Calculated properties

AlGa$_{3}$S$_{4}$I$_{4}$ in #8 was studied in LDA (remark: doubtful: it includes the strain energy of another functional's geometry), where its mixing enthalpy with respect to Pmn21 GaSI and Pmn21 AlSI equals 1.223 meV/atom.